Computed values

wurtzite-structure ZnO with 33.3% of its cation sites occupied by Mg, (0001) thin film, in-plane biaxial strain -1%, one Zn32Mg16O48 quasirandom supercell, homogeneous ferroelectric switching along the path through the planar h-BN-like configuration; PBEsol; half the switched polarization along c 86.9 μC/cm²
clean (0001) facet of Ru, reaction [C4H10O3P]H* + Hf(MeCp)2Me(OMe) → [C4H10O3P]Hf(MeCp)2(OMe)* + CH4 (Hf(MeCp)2Me(OMe) = methoxo(methyl)bis(methylcyclopentadienyl)hafnium) at a full inhibitor layer of butylphosphonic acid (bound by BuPO3H2 → PC4H10O3* + ½ H2; 5.7 per nm²), less one molecule per cell,, 1.57 nm² surface unit cell; r2SCAN+rVV10 (remark: not checked against measurements; from a constrained structure, not a true saddle; the reference layer relaxed to a lower form); ΔETS (vs. separated reactants) 3.35 eV; activation barrier relative to the adsorbed state 4.10 eV
dissociation of adsorbed AlBrI2 into adsorbed AlI2 and an adsorbed Br atom on Al-terminated γ-TiAl(110); rev-vdW-DF2; stretched Al-Br bond length in the TS geometry (bond breaking) 3.08 angstrom; modulus of the imaginary harmonic frequency of the transition structure on a rigid slab 43 cm⁻¹; net QTAIM charge on the adsorbate in the transition state -1.40 e; ZPE correction to Ea,fwd -0.01 eV
a single C adatom on Mo(110); PBEsol (remark: not checked against measurements); adatom adsorption energy, E_ads = E(slab+atom) − E(slab) − E(atom) -8.480 eV
amorphous indium gallium zinc oxide with an atomic ratio of In:Ga:Zn = 1:1:2, O atom (bonded to 1 Ga and 3 Zn at 1.87 to 2.21 Å), pristine structure from quench run 3; HSE06 on r2SCAN geometries (remark: such values missed their lab check; a learned potential made the glass); C_Q(¹⁷O) -4.75 MHz
gas-phase reaction SiI3CH2CHCH2 → SiI2CH2CHCH2 + I; a collision-limit estimate on r2SCAN-D4//PBE0-D3(BJ) with Lindemann falloff (remark: not checked against measurements); log10 of the upper limit to the rate constant in s⁻¹ at 300 °C in 100 Pa of N2 -8.1
MAX-phase CGaNb2, crystal structure from r2SCAN; r2SCAN + Boltzmann transport with a constant mean free path (remark: this method missed its lab check; a component's sign depends on the scattering that is assumed; so anisotropic that a polycrystal's value can lie far from the mean); 295 K ordinary Hall coeff. (low field, B along a, − for electrons, + for holes) -1.18 ×10⁻¹⁰ m³/C; low-field ordinary Hall coefficient RH at 295 K for B ∥ c 1.01 ×10⁻¹⁰ m³/C; ordinary Hall effect (OHE) coefficient averaged over orientations at 295 K (weak field, negative for electrons) -0.446 ×10⁻¹⁰ m³/C
Ga dangling bond back-bonded to three N atoms near the interface of Si3N4 on the polar faces of GaN, 0.6 Å into the GaN from interface 1, the Ga face, (0001), of GaN against Si3N4, total charge 0, reaction: Ga-H + HF → Ga-F + H2; HSE06 (remark: one path at one site in one model; not checked against measurements); energy at the top of the reaction barrier, taking the isolated uncharged passivated site plus HF in vacuum as zero 1.82 eV; E_final − [E(isolated neutral passivated site) + E(HF, gas)] 0.95 eV; ΔE_rxn (separated reactants → separated products) -1.22 eV
dehydrated amorphous SiO2 with strained, exposed Si sites and 1.4 free OH/nm², C atom (bonded to 2 O and C) of intact adsorbed tBuCOOH, coverage = 0.69/nm2; r2SCAN ΔSCF on r2SCAN+rVV10 geometries (remark: its lab check passed, but had no case like this; one small patch, and a learned potential made the glass; the surface is metastable, as it has a lower form; at best metastable, as a reacted form is lower; less sure, as electrons probably drifted into a level that the hole pulls down); C 1s binding energy (referenced to the vacuum level of the adsorbate-free surface, calibrated to one measured line) 295.65 eV
wurtzite AlN with Zn on 16.7% of the cation sites and Ti on 16.7% of the cation sites, (0001) film at +1% biaxial strain, one quasi-random Al32Zn8Ti8N48 cell; r2SCAN+rVV10 (remark: not checked against measurements); longitudinal wave velocity along the c axis at constant electric displacement 8.86 km/s
the gas-phase dissociation AlCl2(dmae)⁻ → AlCl2⁻ + dmae, dmae: 2-dimethylaminoethoxo; ωB97M-V//ωB97X-D3(BJ) (remark: not checked against measurements; the ion is at best metastable; a dipole-bound anion wouldn't show in this basis); dissociation energy (T = 0 K) 3.23 eV
F on O's site in amorphous InGaZnO4 (cooled at 270 K/ps), at an O site originally bonded to Ga at 1.82 Å, In at 2.14 Å, In at 2.32 Å; DD-PBE0 (remark: a learned potential made the glass; not checked against measurements; one site in one model); energy change on filling the oxygen vacancy from ½F2 (charge 0 before and +1 after, Fermi level at the conduction band edge, negative if favourable) -3.71 eV; energy change on filling the oxygen vacancy from ½F2 (charge +2 before and +1 after, Fermi level at the conduction band edge, negative if favourable) -4.42 eV
breaking of the Si-O bond in Si(OH)3-OH with HF2⁻ as the aqueous etching species, 1 further explicit water, etchant at 1 mol/L, associative path; r2SCAN-D4/SMD//B3LYP-D4 (remark: this method missed its lab check; the change with temperature is unreliable; with so few waters the separated reactants lie too high, so the etchant seems too reactive); log10 of the reaction rate per bond in 1/s from the Eyring equation at 80 °C with 1 M etchant 6.2
anatase-phase TiO2 with 2 B substituted for Ti and 1 O atom removed in a cell of 12 formula units, most stable of the configurations tested, unstressed, P1 space group, axes in the ideal anatase setting with a ≤ b; r2SCAN+rVV10 (remark: not checked against measurements; an anion lies between two sites, so this means little; includes local shifts around the defects); average polar shift of Ti in the a direction 0.010 angstrom; average Ti polar off-centering along b 0.011 angstrom; average c-axis polar displacement of titanium atoms 0.045 angstrom; P_ion (formal charges) 27.3 μC/cm²
(2×2)-O_fcc/Ir(111) at θ_O = 0.25, C atom (in C2H5Ga; bonded to 3 H and C) of reacted GaEt3 (split into C2H5Ga (on Ir and O), C2H5 (on O) and C2H5 (on Ir)), coverage = 0.98/nm2; r2SCAN ΔSCF on r2SCAN+rVV10 geometries (remark: not checked against measurements; other products may be lower); C 1s binding energy shift relative to C bonded to 3 H and C in gas-phase triethylgallium, after adding the work function of the adsorbate-free surface -0.58 eV; initial-state part of the C 1s shift (relative to C bonded to 3 H and C in gaseous GaEt3, after adding the adsorbate-free surface's work function) 1.24 eV; final-state (screening) part of the C 1s shift (relative to C bonded to 3 H and C in gaseous GaEt3, after adding the adsorbate-free surface's work function) -1.82 eV
CF2 on θ = 0.5 ML O (threefold hollows, 2×1) on W(110), coverage 0.88 per nm², reacted: split into CF (on W) and F (on W), 1 C-F bond opened; rev-vdW-DF2 (remark: not checked against measurements; other products may be lower); adsorption energy with surface reaction, referenced to the gas-phase molecule (exothermic negative) -3.82 eV
2H-MoS2 (P63/mmc), vacancy of Mo, net spin 0 μB at charge 0 and 1 μB at charge -1; r²SCAN (remark: the spin is unsure; may be a broken-symmetry spin state; such energies were too low in their lab check); vertical emission energy for radiative electron capture at charge state 0 0.97 eV
(-111) surface of monoclinic ZrO2, bare at first, then loaded with 10.5 HBr per nm², surface unit cell of 1.33 nm²; r2SCAN+rVV10 (remark: a rebuilt layer, which a real surface needn't reach); mean q_Bader(Zr) before modification, lifted surface Zr bonded to 2 added Br atoms 2.65 e; mean net Bader charge after modification, lifted surface Zr atoms bonded to 2 added Br atoms 2.54 e; initial mean length of the Zr–O back bonds that survive modification, for surface Zr that ends up lifted and bonded to 2 added Br 2.086 angstrom; average length of the remaining back bonds to O on the modified surface, for lifted surface Zr binding 2 added Br 2.139 angstrom
aqueous SiF3-SnH3 + F⁻ reaction (Si–Sn cleavage, SiGeSn cluster model), associative attack at 1 molar etchant, with 3 more water molecules included explicitly; DLPNO-CCSD(T)/CBS//B3LYP-D4 plus ωB97M-V/SMD solvation (remark: this method missed its lab check; rough, as its top isn't a saddle); ΔG‡ at 25 °C (maximum rise in G from the reactants or any prior minimum) 30.9 kJ mol⁻¹; log10 of the reaction rate per bond in 1/s from the Eyring equation at 25 °C with 1 M etchant 7.4
baddeleyite-type HfO2, Pd_Hf defect, global-minimum configuration found for each charge state; DD-r2SCAN (remark: not checked against measurements); trap level Et − Ev (2-/-) 2.98 eV; shift per unit pressure of the (-1/-2) defect level measured from the valence band edge, ET − EV 11 meV/GPa; ∂(E_CBM − ε(-1/-2))/∂P -3 meV/GPa
amorphous Si28B6P4O75 (BPSG, 3 B : 2 P : 14 Si), reaction B-O + H2O → B-OH + H-O of one molecule with one B-O bond, at one 1.37 Å bond picked for a low transition state, with the attacked B bonded to 3 O, and the leaving O to 1 B and 1 Si at an angle of 123° to the bond, in the product; r2SCAN+rVV10 (remark: the glass is a bond-switching model; other bonds change too); interatomic distance from the attacked B center to the leaving-group O 3.12 angstrom; distance between the attacked B and the O of the molecule 1.39 angstrom; internuclear distance r from the transferred H to the O of the attacking molecule 1.53 angstrom; interatomic distance between the departing O and the migrating H 1.01 angstrom
4H-SiC (P63mc), C on Si's site next to Ti on Si's site, 4H polytype, charge 0, C1 symmetry, local vibrational mode: the 5th highest of 5 found about its light atoms, mostly of atoms other than the defect's C, in a phonon gap; r²SCAN (remark: its lab check passed, but had no case like this; the defect has a further local mode, which wasn't calculated); harmonic isotope shift ν(¹³C) − ν(¹²C) for substitution of the defect C atom -2.4 cm⁻¹; change in harmonic wavenumber when one carbon-12 atom 1.70 Å from the defect's carbon is replaced by carbon-13 -13.8 cm⁻¹
beta-N4Si3 (P6_3/m), nearest-neighbor Ti_Si–Mg_Si pair, charge state -2, C1 symmetry; r²SCAN; average distance between the defect Mg atom and 4 neighboring N atoms 1.944 angstrom; total spin moment m_spin 0 μB
wurtzite-structure AlN with 16.7% of its cation sites occupied by Er, zero pressure, one Al40Er8N48 SQS; HSE06; ε⊥^S (static, E ⊥ c) 8.78; static dielectric constant parallel to c at constant strain, ε∥^S 11.02
Mo substituting for Ru at the Σ5 (310)[001] symmetric tilt grain boundary in CsCl-type RuAl, one solute atom per 0.84 nm²; RPBE (remark: not checked against measurements); energy of the solute at its most stable segregation site minus that on a substitutional site in bulk RuAl -1.13 eV
LuPt2Si (Pnma), r2SCAN structure, axes c < b < a; r²SCAN; ballistic-limit conductance per cross-sectional area, current crossing the (001) plane 0.391 ×10¹⁵ S/m²; ballistic-limit conductance per cross-sectional area, current crossing the (100) plane 0.250 ×10¹⁵ S/m²; ballistic-limit conductance per cross-sectional area, current crossing the (010) plane 0.385 ×10¹⁵ S/m²; ballistic-limit conductance per cross-sectional area, current crossing the (110) plane 0.312 ×10¹⁵ S/m²; ballistic-limit conductance per cross-sectional area, current crossing the (101) plane 0.344 ×10¹⁵ S/m²; ballistic-limit conductance per cross-sectional area, current crossing the (011) plane 0.360 ×10¹⁵ S/m²
amorphous indium gallium zinc oxide with an atomic ratio of In:Ga:Zn = 2:1:3, Zn atom (bonded to 2 O; to 3 O without the defect; 2.26 Å from the defect) at an O vacancy (charge 0; the missing O was bonded to 1 In and 2 Zn; nearest metals In at 1.2 Å, Zn at 2.3 Å, Zn at 2.4 Å, In at 3.0 Å and Zn at 3.1 Å); r²SCAN (remark: such values missed their lab check; a learned potential made the glass; includes a lasting rearrangement of the glass); C_Q(⁶⁷Zn) 45.9 MHz; asymmetry parameter η of the electric field gradient tensor 0.14
amorphous indium gallium zinc oxide (In:Ga:Zn = 1:3:6 in atomic ratio) with interstitial hydrogen, realization no. 8 of the 154-atom cell; HISS + transition-state theory with r2SCAN prefactors (remark: a learned potential made the glass; the activation energy is too high, to judge by measurements); activation energy of the defect diffusion coefficient, charge +1, 100–400 °C 1.29 eV; log₁₀(D₀ / cm² s⁻¹) for charge state +1, 100–400 °C -1.0
gas-phase reaction [AlH2I]2 → 2 AlH2I; a collision-limit estimate on CCSD(T)//PBE0-D3(BJ) (remark: not checked against measurements); log10 of an upper bound on the high-pressure rate constant in s⁻¹ at 200 °C 4.6; log10 of an upper bound on the high-pressure rate constant in s⁻¹ at 300 °C 7.0; log10 of an upper bound on the high-pressure rate constant in s⁻¹ at 400 °C 8.7
splitting of chemisorbed CH2NH into adsorbed CHNH and a hydrogen adatom on Si-terminated NiSi2(111); RPBE//rev-vdW-DF2; barrier height from the adsorbed reactant to the transition state 0.97 eV; Ea,app (from the gas-phase reactant) 0.17 eV
the gas-phase reaction HfF4(SMe2) → HfF4 + Me2S; ωB97M(2)//PBE0-D3(BJ) (remark: not checked against measurements); reaction enthalpy for bond cleavage at 298 K 76.1 kJ mol⁻¹
amorphous indium gallium zinc oxide with an atomic ratio of In:Ga:Zn = 5:1:6, O atom (bonded to 1 In, 1 Ga and 2 Zn; 2.84 Å from the defect) at an O vacancy holding one H (charge +1; as H on metal; the missing O was bonded to 1 In, 1 Ga and 2 Zn; nearest metals Zn at 1.9 Å, In at 2.0 Å, Ga at 2.9 Å, Zn at 3.5 Å and Zn at 3.6 Å); r²SCAN (remark: such values missed their lab check; a learned potential made the glass; includes a lasting rearrangement of the glass); C_Q(¹⁷O) 1.65 MHz; asymmetry parameter η of the electric field gradient tensor 0.72